With PBE, we obtain for TaAlO4 in No. 36 (-3% [001] uniaxial strain) a lattice constant a of 3.658 Å, a lattice constant b of 16.20 Å, a lattice constant c of 4.875 Å, a density of 6.254 g/cm³, a mean distance to the nearest neighbour of 1.846 Å and a shortest distance from O to its first shell of neighbours of 1.809 Å. When unstrained TaAlO4 (alumotantite, Pbcn) is measured, the density is 7.47 g/cm³.